Simulation summary

rev-vdW-DF2 predicts that Sn_6 on unpassivated Si(100) p(2×2) (buckled-dimer reconstruction) (lowest-energy structure found, unreacted with the surface) (remark: the same calculation in r2SCAN+rVV10 missed its lab check; a larger cell may hold a lower, longer shape; the program warned about an electronic state; the flat form isn't level) has a binding energy per atom against free atoms (positive if bound) of 3.64 eV.